{"compound": "Mo3Ru3Co", "space_group": "R3m", "system": "(11-20) surface, 4.0 Å film", "method": "DFT (PBEsol)", "work function [eV]": 4.24}